Calculated properties

r²SCAN predicts that the 10 non-hydroxyl O atoms (those within 4 Å of the defect) at interstitial H (charge -1; as a hydroxyl; nearest metals In at 2.6 Å, In at 2.6 Å, Zn at 2.7 Å, In at 2.7 Å and In at 2.9 Å) in amorphous In-Zn mixed oxide with a molar In-to-Zn ratio of 1:1 (remark: not checked against measurements; a learned potential made the glass; it may ionize in a larger cell; metals trap two of the electrons, and in HSE06 such forms are almost never as stable as charge +1; without the cell's charged background, about 0.2 eV higher per unit of positive charge) has an average initial-state O 1s BE shift vs. the same atoms in the defect-free cell of -0.04 eV.
r2SCAN ΔSCF on r2SCAN+rVV10 geometries gives a surface Ti atom (bonded to 5 N, and to N of the adsorbate; 0.1 Å below the adsorbate-free surface's top heavy atom; one of 2 alike) beside the adsorbed product of the step Hf(NMe2)4 → Hf(NMe2)3* + NMe2* on clean (100) surface of TiN (coverage 0.86 per nm²) (remark: its lab check passed, but had no case like this; the program warned about the relaxation's electronic state; its calibration, in a metal, may not carry over; the product may have lower forms) a Ti 2p3/2 binding energy (referenced to the Fermi level, calibrated to one measured line) of 454.68 eV.
LAK gives H on O's site in a stack of amorphous SiO2 between Ru(0001) electrodes with 1.1 more O per nm² (1.3 Å from the electrode's outer plane at interface 1, at a site bonded to 1 Ru + 1 Si, 10.5×10¹³ per cm²) (remark: one site in one model; the defect moves or rebonds away from this site; not checked against measurements) a formation energy with the electron reservoir at the electrode Fermi level and H2 and O2 molecules as the atomic reservoirs of 2.88 eV.
transition-state theory on rev-vdW-DF2//r2SCAN+rVV10 predicts that the reaction O-H* + HfCl4 → O-HfCl3* + HCl at a full inhibitor layer of 1,3-dimethylimidazol-2-ylidene (bound by IMe + H* → C5H9N2*; 0.7 per nm²) on non-crystalline SiO2 with 4.1 surface OH groups per square nanometer (1.45 nm² cell, gas at 10 Pa) (remark: not checked against measurements; one patch of a glass that a learned potential made; the slab has a lower form; with estimated vibrations) has a log10(net TOF / s⁻¹) at 150 °C, without competing reactions of 3.8, a log10(net TOF / s⁻¹) at 250 °C, without competing reactions of 4.1 and a log10(net TOF / s⁻¹) at 350 °C, without competing reactions of 4.1.
r2SCAN+rVV10 predicts that an unsupported 12-cation-layer (011) slab cleaved from ferroelectric o-HfO2 (Pca21) (polar axis c, with 3 H2O taken up on each face and 1 × (H⁺ taken off on the positive face and H⁺ added on the negative face) per 37 Å² cell) (remark: not checked against measurements) has a ⟨d(M–H2O)⟩ for H2O bound to 1 cation on the P+ face of 2.16 Å and a ⟨q_Bader⟩ for H2O coordinated by 1 cation on the positive polar face of 0.01 e.
PBE0-D3(BJ)/SMD//B3LYP-D4 predicts that hydrolytic Si–O cleavage facilitated by aqueous ethylenediamine in a Si(OSiH3)F2-OSiH3 cluster representing SiO2 (3 further explicit waters, etchant at 1 mol/L, associative path) (remark: this method missed its lab check; in ωB97M-V/SMD it lies below a neighboring minimum, so is no barrier from that side) has a ΔG(TS3, H transfer) vs. separated reactants at 25 °C of -19.8 kJ mol⁻¹.
r²SCAN predicts that a Zn atom (bonded to 4 O; 3.50 Å from the defect) at interstitial H (charge +1; as a hydroxyl; nearest metals Zn at 2.3 Å, Zn at 2.4 Å, Zn at 2.4 Å, Zn at 2.6 Å and Zn at 2.6 Å) in amorphous In-Zn mixed oxide with a molar In-to-Zn ratio of 1:3 (remark: such values missed their lab check; a learned potential made the glass) has a ⁶⁷Zn quadrupole coupling C_Q (eQV_zz/h) of -19.5 MHz and an asymmetry parameter of the nuclear quadrupole interaction of 0.86.
ωB97M-V without VV10//ωB97X-D3(BJ) gives gaseous Fe(CO)3(OH2) (name: aquatricarbonyliron) a dipole moment of 6.21 D.
r²SCAN gives an O atom (bonded to 1 In and 3 Ga; 2.88 Å from the defect) at interstitial H (charge +1; as a hydroxyl; nearest metals In at 2.5 Å, In at 2.7 Å, Ga at 2.7 Å, Ga at 2.9 Å and In at 3.1 Å) in amorphous-phase InGaZnO4 (remark: not checked against measurements; a learned potential made the glass; without the cell's charged background, about 0.2 eV higher per unit of positive charge; with the core hole its sign may differ) an initial-state O 1s core-level binding energy shift relative to the O average in the defect-free film of 0.49 eV and an initial-state O 1s core-level shift (CLS) from the same atom's binding energy in the pristine structure of 0.04 eV.
RPBE on rescaled PBEsol geometries gives the close-packed step with a triangular microfacet (type B) between (111) terraces of cubic Ir in Fm-3m (unreconstructed, one layer high, from the vicinal (775) surface with terraces 14.9 Å wide) (remark: the same calculation in r2SCAN+rVV10 missed its lab check) a step formation energy E_step per unit cell along the step of 516 meV and a formation energy per unit length of step edge of 187.6 meV/Å.
PBE0-D3(BJ) predicts that the gas-phase reaction GeH2(PH3) → GeH2 + PH3 (remark: not checked against measurements) has a BDE at 298 K of 100.0 kJ mol⁻¹ and an entropy of reaction, ΔS_rxn (T = 298 K, P = 1 bar) of 132 J/(mol K).
r2SCAN+rVV10 predicts that a short-circuited metal-insulator-metal stack of hexagonal wurtzite AlN(0001) with SrO-terminated SrRuO3(001) on both sides (8 cation planes thick, cubic perovskite SrRuO3 strained to fit the film, abrupt single-domain model, planes counted from the interface that the polarization points away from) (remark: not checked against measurements; an electrode reconstructed) has a DOS(E_F) of cation plane 1 of 0.018 per eV per cation, a DOS(E_F) of cation plane 2 of 0.0071 per eV per cation, a DOS(E_F) of cation plane 3 of 0.0010 per eV per cation, a DOS(E_F) of cation plane 4 of 0.00012 per eV per cation, a DOS(E_F) of cation plane 5 of 2e-05 per eV per cation and a DOS(E_F) of cation plane 6 of 1.6e-05 per eV per cation.
ωB97M-V//ωB97X-D3(BJ) predicts that the gas-phase dissociative ionization e⁻ + SnCl3(OH) → SnCl2(OH)⁺ + Cl + 2 e⁻ (remark: not checked against measurements) has a thermodynamic threshold energy at 0 K of 12.09 eV.
transition-state theory on optB88-vdW//r2SCAN+rVV10 predicts that the reaction O-H* + Hf(NEtMe)4 → O-Hf(NEtMe)3* + HNEtMe (Hf(NEtMe)4 = tetrakis(ethylmethylamido)hafnium) on wurtzite CoO(0001) with 5.7 bridging OH per nm² (a model of cobalt's native oxide) (1.40 nm² cell, gas at 10 Pa) (remark: r2SCAN+rVV10 missed its lab check on sticking probabilities; this method nearly closes the oxide's gap) has a log10 of the rate constant of the reverse reaction in s⁻¹ at 250 °C of 3.7 and a lg of the reactive collision probability at the surface at 250 °C of 0.0.
LAK on r2SCAN geometries gives an O atom (bonded to 2 Ga and 1 Zn; 3.13 Å from the defect) at interstitial H (charge -1; as H on metal; nearest metals Ga at 1.5 Å, Ga at 2.0 Å, Ga at 3.2 Å, Zn at 3.3 Å and Ga at 3.6 Å) in amorphous Ga-Zn mixed oxide with a molar Ga-to-Zn ratio of 5:1 (remark: such values missed their lab check; a learned potential made the glass; usually not the lowest form at this charge; includes a lasting rearrangement of the glass) a ¹⁷O quadrupole coupling C_Q (eQV_zz/h) of 4.48 MHz.
rev-vdW-DF2 predicts that the elementary step MoO(CH2CHCHCH2)* + * → MoO* + CH2CHCHCH2* on Mo(110) (remark: this method puts whole depositions too far uphill; close to its periodic image, so may depend on the cell's size) has a ΔE of reaction with adsorbates at infinite separation of 0.51 eV.
rev-vdW-DF2 predicts that CCHN adsorbed on the Al/Ni-terminated NiAl(110) surface has a d_C–N of the adsorbed species of 1.39 Å.
LAK predicts that tetragonal Cu2As in P4/nmm (r2SCAN structure) has a v_F (Fermi-surface average) of 8.41 ×10⁵ m/s.
B2GP-PLYP-D3(BJ)//ωB97X-D3(BJ) gives the F-loss channel forming LaCl2⁻ in DEA to gaseous LaFCl2 (remark: not checked against measurements) a thermodynamic threshold energy at 0 K of 5.40 eV.
r2SCAN-D4//ωB97X-D3(BJ) gives the reactant complex (RC) for the ligand-exchange reaction NbF5 + SiH3N(CH3)2 → Nb(N(CH3)2)F4 + SiH3F in the gas phase (singlet) (remark: not checked against measurements) a ΔH_298 with respect to the isolated reactants of -101.9 kJ mol⁻¹.
RPBE + Boltzmann transport gives β-WB in Cmcm (remark: the same calculation in r2SCAN missed its lab check) a ρ_a(673 K), phonon-limited of 45.4 micro-ohm cm, a phonon-limited electrical resistivity along b at 673 K of 34.7 micro-ohm cm, a ρ_c(673 K), phonon-limited of 31.9 micro-ohm cm and an average electrical resistivity over crystal directions at 673 K, phonon scattering only of 36.5 micro-ohm cm.
r2SCAN+rVV10 predicts that Ba-substituted perovskite SrTiO3 (3 Ba on Sr sites per 4 formula units) (lowest arrangement found, (111) film at 0% biaxial strain, space group Pm) (remark: not checked against measurements; for one orientation of the dopants) has a largest deviation of O from its ideal lattice site of 0.05 Å.
LAK on r2SCAN geometries gives an O atom (bonded to 1 In, 2 Ga and 1 Zn; 2.80 Å from the defect) at interstitial H (charge -1; as H on metal; nearest metals Ga at 1.6 Å, Zn at 2.1 Å, Ga at 2.7 Å, Ga at 3.1 Å and Ga at 3.2 Å) in amorphous 1:2:1 indium-gallium-zinc oxide (remark: such values missed their lab check; a learned potential made the glass; usually not the lowest form at this charge; includes a lasting rearrangement of the glass) a ¹⁷O quadrupole coupling C_Q (eQV_zz/h) of -2.51 MHz.
PBEsol ΔSCF on r2SCAN geometries gives Si on C's site in 4H-SiC in P63mc (4H polytype, charge 0, on the C site with 4 Si at 1.89 Å, atom: C with 4 Si at 1.89 to 1.90 Å, 5.0 Å from the defect) (remark: such values missed their lab check) a C 1s core-level shift relative to the same site in the perfect crystal of 0.07 eV and a ΔE_B(C 1s) relative to the perfect-crystal C site average of 0.10 eV.
detailed balance with unit sticking on optB88-vdW//rev-vdW-DF2 gives SiCl3N(CH3)2 on the Si-terminated (111) surface of CoSi2 (remark: the same calculation in rev-vdW-DF2 missed its lab check on binding energies) a log10(k_des/s⁻¹) at 200 °C of 10.1, a log10(k_des/s⁻¹) at 300 °C of 11.3 and a log10(k_des/s⁻¹) at 400 °C of 12.1.
HISS + transition-state theory with a kT/h prefactor gives vacant O site near the boundary between non-crystalline HfO2 and non-crystalline InGa3Zn2O8 (2.6 Å into the amorphous InGa3Zn2O8 from interface 2, total charge +1, reaction: H in the O vacancy → the vacancy + H on a nearby anion) (remark: one path at one site in one model; the products have a lower arrangement; not checked against measurements) a log10 k_r (s⁻¹, ZPE-corrected, T = 125 °C) of 9.3 and a log10 k_r (s⁻¹, ZPE-corrected, T = 400 °C) of 11.0.
r2SCAN+rVV10//rev-vdW-DF2 gives SiBrI* → SiI* + Br* on the Si/Ti-terminated C54-TiSi2(131) surface (lattice parameters a < b < c) (remark: the same calculation in rev-vdW-DF2 missed its lab check; a bond is so stretched that an adsorbate may be little more than its pieces; the barrier may be far too high, as the path may not begin at the reactant's lowest pose; the saddle is mainly another motion than the bond's breaking) an activation barrier relative to the adsorbed reactant of 0.98 eV.
HSE06 + one-dimensional multiphonon theory predicts that a N monovacancy complexed with Ga-site Sc (VN–ScGa) in GaN (net spin 1 μB at charge 0 and 2 μB at charge -1) (remark: the spin is unsure; such values missed their lab check badly, and real capture can be far faster) has a direct multiphonon electron capture cross-section at 300 K, charge state 0 of 1.8e-18 cm², a direct multiphonon electron capture cross-section at 150 K, charge state 0 of 3.9e-19 cm², a direct multiphonon electron capture cross-section at 450 K, charge state 0 of 3.6e-18 cm², a direct multiphonon electron capture coefficient at 300 K for the defect in charge state 0 of 4.8e-11 cm³/s and an E_a of the electron capture cross section around 300 K, defect initially in charge state 0 of 0.05 eV.
r2SCAN-D4//ωB97X-D3(BJ) gives the gas-phase ion-pair formation e⁻ + AlMe2(CF3) → AlMe2⁺ + CF3⁻ + e⁻ (remark: not checked against measurements) a thermodynamic threshold energy at 0 K of 8.02 eV.
r2SCAN + spin-orbit coupling + Boltzmann transport with a constant mean free path gives tetragonal In3Co in P42/mnm (r2SCAN structure) (remark: the same calculation in r2SCAN missed its lab check; the mean Hall coefficient's sign depends on the scattering that is assumed) an ordinary Hall effect (OHE) coefficient in a weak a-axis magnetic field at 295 K (negative for electrons) of 6.54 ×10⁻¹⁰ m³/C, an ordinary Hall resistivity per unit field ρ_H/B at 295 K for weak B along c (negative for electron-like conduction) of -10.8 ×10⁻¹⁰ m³/C and a direction-averaged initial slope dρ_H/dB of the ordinary Hall resistivity at 295 K (negative if electron-like) of 0.772 ×10⁻¹⁰ m³/C.
r²SCAN predicts that substitutional N at the O site in amorphous In2O3 (at an O site originally bonded to In at 2.09 Å, In at 2.14 Å, In at 2.17 Å) (remark: a learned potential made the glass; not checked against measurements, and a related check on crystals missed; a single hole may be bound too weakly; one site in one model) has a (+1/0) donor level below the conduction band of -0.32 eV, a (0/-1) acceptor level below the conduction band of -0.17 eV, a (+1/0) donor level above the valence band of 1.41 eV and a (0/-1) acceptor level above the valence band of 1.26 eV.
scalar-relativistic CCSD(T) gives an isolated pair of neutral H and Sc atoms (lowest electronic state found, spin-unrestricted) (remark: unlike r2SCAN's) a N_α − N_β at R = 0.05 Å of 2, a N_α − N_β at R = 0.07 Å of 2, a N_α − N_β at R = 0.1 Å of 2, a N_α − N_β at R = 0.125 Å of 2, a N_α − N_β at R = 0.2 Å of 0.00 and a N_α − N_β at R = 0.25 Å of 0.00.